DFT results

Formula & Space group & Case & Theory & Remark & Result \\
\hline
YCl2(PH3)⁺ formation from gas-phase YCl3(PH3) (e⁻ + YCl3(PH3) → YCl2(PH3)⁺ + Cl + 2e⁻) & - & - & B2GP-PLYP-D3(BJ)//ωB97X-D3(BJ) & not checked against measurements & thermochemical threshold at 0 K 11.31 eV \\
P42/nmc tetragonal ZrO2, Y on 6.25% of cation sites, compensating O vacancies on 1.56% of O sites & - & clamped to the polar phase's (001) plane at +2% biaxial strain, in its own lowest orientation, one quasi-random Zr30Y2O63 cell & r²SCAN+rVV10 & not checked against measurements; the tetragonal cell is distorted, and is tetragonal only on average & computed band-gap energy (counting any defect levels) 4.47 eV \\
Al(C2H5)Cl2 adsorbed on Al/Ni-terminated NiAl(110) & - & - & r²SCAN+rVV10//rev-vdW-DF2 & the same calculation in rev-vdW-DF2 missed its lab check on binding energies & Gibbs adsorption energy within the harmonic approximation at 200 °C and 10 Pa -0.45 eV; Gibbs adsorption energy within the harmonic approximation at 300 °C and 10 Pa -0.18 eV; Gibbs adsorption energy within the harmonic approximation at 400 °C and 10 Pa 0.08 eV \\
amorphous indium zinc oxide with an atomic In:Zn ratio of 2:1 & - & O atom (bonded to 4 In; 2.63 Å from the defect) at an O vacancy (charge +2; the missing O was bonded to 3 In; nearest metals In at 2.2 Å, In at 2.2 Å, In at 2.8 Å, In at 3.3 Å and In at 3.6 Å) & LAK on r²SCAN geometries & such values missed their lab check; a learned potential made the glass; includes a lasting rearrangement of the glass; the sign means little, as η is near 1 & C_Q(¹⁷O) -1.47 MHz \\
zinc-blende SiC & - & Ni on the C site, charge +2, Ni relaxed off the site, like an interstitial beside a vacancy, no free-carrier scattering, 1e20 defects/cm³ & PBEsol (partly with r²SCAN force constants) + T-matrix and Boltzmann transport & the same calculation in r2SCAN missed its lab check on dopants that give free carriers; the defect's scattering is probably a little low; from a small supercell, whose images affect the defect strongly & mean phonon-defect scattering rate τ⁻¹ at a frequency of 2 THz 1.3 ns⁻¹; mean phonon-defect scattering rate τ⁻¹ at a frequency of 3 THz 36 ns⁻¹; mean phonon-defect scattering rate τ⁻¹ at a frequency of 4 THz 100 ns⁻¹; mean phonon-defect scattering rate τ⁻¹ at a frequency of 6 THz 210 ns⁻¹; mean phonon-defect scattering rate τ⁻¹ at a frequency of 8 THz 160 ns⁻¹; mean phonon-defect scattering rate τ⁻¹ at a frequency of 12 THz 160 ns⁻¹ \\
dried amorphous SiO2, with strained, exposed Si and 1.4 free OH per nm² & - & O atom (bonded to C, and to Si of the surface) of intact adsorbed MeCHO, coverage 0.69 per nm² & HSE06 ΔSCF on r²SCAN+rVV10 geometries & not checked against measurements; one small patch, and a learned potential made the glass; the surface is metastable, as it has a lower form; at best metastable, as a reacted form is lower; less sure, as electrons probably drifted into a level that the hole pulls down & core-level O 1s binding-energy shift (relative to O bonded to C in gaseous MeCHO) 2.28 eV \\
Ir_6 cluster on the clean wurtzite ZnO(10-10) surface & - & unreacted with the surface & r²SCAN+rVV10 & this method missed its lab check; a larger cell may hold a lower, longer shape; rests on an intact structure that is metastable against reacting with the surface; the flat form isn't level & energy of the heaped or upright form less the flat-lying form 0.06 eV \\
amorphous indium gallium oxide with an atomic In:Ga ratio of 3:1 & - & O atom (neighbours Ga at 1.90 Å (which has 5 O), In at 2.10 Å (5 O), In at 2.20 Å (6 O), In at 2.32 Å (6 O)), defect-free, quenched sample 3, 1 eV broadening, energy scale calibrated to ZnO's measured peak & r²SCAN with half a core hole & such values missed their lab check; a learned potential made the glass & O K-edge onset energy (σ = 0.25 Mb) 532.09 eV; O K-edge XAS centroid (528–548 eV) 538.84 eV; oxygen K-edge absorption peak energy (1st of 2 peaks) 534.3 eV; energy position of oxygen K-edge XANES peak 2 of 2 537.6 eV \\
bare Cu(111) & - & ordered monolayer of the phosphonic acid C12H27O3P (R-PO(OH)2 → RPO3H* + ½ H2, R = dodecyl), 3.64 molecules per nm², 1 per cell & rev-vdW-DF2 & not checked against measurements & energy of reaction per attached molecule starting from the unfunctionalised substrate and the gas (negative if downhill) -2.23 eV; monolayer formation energy per unit area from the uncoated surface and the gas (negative if favourable) -8.1 eV/nm²; bare-substrate work function 5.07 eV \\
non-crystalline SiOₓ of composition x = 1.75 (Si40O70 cell) & - & one H2 molecule, at one cell's lowest site, centred 3.04 Å from the nearest atom of the undisturbed glass, closest contact H to O 2.78 Å & rev-vdW-DF2 on r²SCAN+rVV10 geometries & not checked against measurements; the glass is a bond-switching model & solution energy E_sol (gas-phase reference, negative = bound) -0.13 eV \\
gas-phase dissociative electron attachment e⁻ + GeMeBr2 → GeMeBr⁻ + Br & - & - & r²SCAN-D4//ωB97X-D3(BJ) & not checked against measurements & thermochemical threshold at 0 K 1.08 eV \\
wurtzite AlN with Sc on 41.7% of the cation sites, with the dopants confined to every second basal plane & - & stress-free, Al28Sc20N48 cell & GGA-PBEsol & - & unit-cell dimension a 3.293 angstrom; cell length c 5.074 angstrom \\
periodic bulk crystal of CdF2 & Fm-3m & etch reaction CdF2(s) + CH4(g) → CdF(CH3)(g) + HF(g) & rev-vdW-DF2//r²SCAN+rVV10 & only r2SCAN+rVV10 has a lab check's verdict & overall energy of reaction per atom etched 2.91 eV \\
silicon-alloyed rutile TiO2 containing 3 Si in place of Ti per 8 formula units & - & one quasi-random cell, stress-free, space group C2/m, the ideal rutile cell's axes a ≤ b & LDA & the same calculation in PBEsol on the r2SCAN+rVV10 structure missed its lab check; functionals give different space groups & optical dielectric constant along the a axis 5.82; high-frequency dielectric constant along b 5.82; electronic (ion-clamped) permittivity along c 6.70 \\
TaP & I4_1md & free-standing 1.09 nm thick (112) film, 10 atomic layers, unlike faces with the top one Ta-terminated, 300 K, current along [1-10] & PBEsol + non-self-consistent spin-orbit coupling on rescaled r²SCAN geometries & not checked against measurements; functionals differ widely on its moments & ballistic Landauer conductance per unit width at μ − E_F = -0.2 eV 3.11 G₀/nm; ballistic Landauer conductance per unit width at μ − E_F = -0.1 eV 3.47 G₀/nm; ballistic Landauer conductance per unit width at μ − E_F = +0.1 eV 3.05 G₀/nm; ballistic Landauer conductance per unit width at μ − E_F = +0.2 eV 2.69 G₀/nm \\
gas-phase reaction AgCl(C2H4) → AgCl + C2H4 & - & - & a collision-limit estimate on ωB97M(2)//PBE0-D3(BJ) & not checked against measurements & upper bound on log10(k∞/s⁻¹) at 200 °C 4.4; upper bound on log10(k∞/s⁻¹) at 300 °C 6.6; upper bound on log10(k∞/s⁻¹) at 400 °C 8.2 \\